Computed values

1. aqueous-phase peracetic acid oxidation of the Ge-Si bond in a Ge(OH)₃-SiH₃ cluster representing SiGe, 3 further explicit waters, etchant at 1 mol/L, multistep oxidation: r2SCAN-D4/SMD//B3LYP-D4 (remark: this method missed its lab check) Gibbs energy of the fourth transition state relative to the separated reactants (Ge-O forms, O-O breaks and H transfer, 25 °C) 5.3 kJ/mol, Gibbs free energy of the product complex relative to the separated reactants at 25 °C -423.8 kJ/mol
2. F on O's site in amorphous Ga-Zn oxide (Ga:Zn = 1:1), at an O site originally bonded to Ga at 1.84 Å, Ga at 1.86 Å, Zn at 1.94 Å, Fermi level at the conduction band minimum, against ½F2 and ½O2: DD-PBE0 (remark: a learned potential made the glass; not checked against measurements; one site in one model) E_f (q = +1) 0.55 eV, E_f (q = -1) 0.32 eV
3. ordinary Ga–O bond in the vicinity of the interface of amorphous Al₂O₃ on amorphous In₃GaZn₂O₈, 0.4 Å into the amorphous Al2O3 from interface 1, total charge 0, reaction: Ga-O + H2O → Ga-OH + H-O: HISS (remark: one path at one site in one model; not checked against measurements) forward activation energy 0.81 eV
4. SiH₃* + SiH₂* formation from SiH₃SiH₂* on the (210) plane of TiSi with a terminating Si layer (unit cell edges b < c < a): harmonic transition-state theory on r2SCAN+rVV10//rev-vdW-DF2 (remark: the same calculation in rev-vdW-DF2 missed its lab check on barriers) log10 kf(200 °C) in s⁻¹ 2.6, log10 kf(300 °C) in s⁻¹ 4.4, log10 kf(400 °C) in s⁻¹ 5.7, base-10 logarithm of the per-site reverse rate constant in s⁻¹ at 300 °C and unit coverages 6.9